formula; system; method; remark; result
α-cristobalite SiO2(101) with 4.9 single silanols per nm²; "C atom (bonded to 3 H and Al; one of 4 alike) of intact adsorbed [AlMe2Cl]2, coverage 0.61 per nm²"; PBEsol ΔSCF on r²SCAN+rVV10 geometries; "not checked against measurements; partly dissociated, with a bond stretched by over 18%"; core-level C 1s binding-energy shift (relative to C bonded to 3 H and Al in gaseous [AlMe2Cl]2) -0.69 eV
HfO2(001) (monoclinic, fluorinated, bridging F: 7.6 nm⁻²); "C atom (bonded to 3 F and C; C-F 1.33 to 1.37 Å, C-C 1.52 Å) of intact adsorbed hexafluoroacetylacetone (enol), surface coverage 0.95 nm⁻²"; HSE06 ΔSCF on r²SCAN+rVV10 geometries; "not checked against measurements; one of several forms of this termination; the surface is metastable, as it has a lower form; at best metastable, as a reacted form is lower"; ΔBE(C 1s) vs. Hhfac(g) (C bonded to 3 F and C, heavy neighbors at 1.32, 1.34, 1.35, 1.54 Å) -1.13 eV
hydroxylated α-Al2O3(0001) (15.3 bridging OH/nm²); "C atom (in a molecule with no bond to the surface; bonded to 3 H and C) of intact adsorbed EtCOOH, surface coverage 0.73 nm⁻²"; HSE06 ΔSCF on r²SCAN+rVV10 geometries; not checked against measurements; carbon 1s core-level binding-energy shift relative to C bonded to 3 H and C in propanoic acid vapour -0.85 eV
clean (101) face of TiO2 in the anatase structure; C atom (bonded to H and 3 F) of intact adsorbed CHF3, surface coverage 0.86 nm⁻²; PBEsol ΔSCF on r²SCAN+rVV10 geometries; not checked against measurements; ΔBE(C 1s) vs. C bonded to H and 3 F in CHF3(g) -1.37 eV
Ru(0001), with a quarter layer of O in hcp hollows (2×2); "C atom (bonded to H and 2 C, and to Ru of the surface; one of 2 alike) of intact adsorbed NiCp2, coverage 0.99 per nm²"; r²SCAN ΔSCF on r²SCAN+rVV10 geometries; "not checked against measurements; partly dissociated, with a bond stretched by over 18%"; "E_B(C 1s) + Φ(adsorbate-free surface) − E_B(C 1s of C bonded to 4 H in gas-phase CH4) -2.32 eV; carbon 1s chemical shift (initial-state part, relative to carbon bonded to 4 H in CH4 vapour, after adding the work function of the surface without adsorbates) 1.73 eV; final-state (FS) term of the C 1s CLS (ref. C bound to 4 H in CH4 gas, adsorbate-free surface WF added) -4.05 eV"
(-111)-oriented monoclinic ZrO2 after surface hydroxylation (4.5 × 10¹⁴ OH/cm² in bridging sites); "C atom (in C2H6Ga; bonded to 3 H and Ga; one of 2 alike) of the adsorbed product of the step O-H* + GaMe3 → O-GaMe2* + CH4, surface coverage 0.75 nm⁻²"; PBEsol ΔSCF on r²SCAN+rVV10 geometries; "not checked against measurements; the product may have lower forms"; C 1s BE shift relative to C coordinated to 3 H and one Ga in trimethylgallium (TMG) vapor -1.22 eV
β-Si3N4(0001) with 6.0 NH2 and 6.0 NH per nm²; "C atom (in a molecule with no bond to the surface; bonded to 2 H and 2 C) of intact adsorbed EtCOOH, coverage 0.67 per nm²"; PBEsol ΔSCF on r²SCAN+rVV10 geometries; not checked against measurements; core-level C 1s binding-energy shift (relative to C bonded to 2 H and 2 C in gaseous EtCOOH) -1.90 eV